Computed values

With r2SCAN, we obtain for a Zn atom (bonded to 4 O; 2.35 Å from the defect) at interstitial H (charge -1; as a hydroxyl; nearest metals Zn at 2.3 Å, Zn at 2.5 Å, Zn at 2.6 Å, In at 2.7 Å and Ga at 3.3 Å) in InGaZnO4 in the amorphous state (remark: not checked against measurements; a learned potential made the glass; it may ionize in a larger cell; metals trap two of the electrons, and in HSE06 such forms are almost never as stable as charge +1; without the cell's charged background, about 0.2 eV higher per unit of positive charge; with the core hole its sign may differ) an initial-state Zn 1s binding-energy shift (relative to its element's mean in the defect-free film) of -0.31 eV and an initial-state Zn 1s binding-energy shift (relative to the same atom without the defect) of -0.51 eV.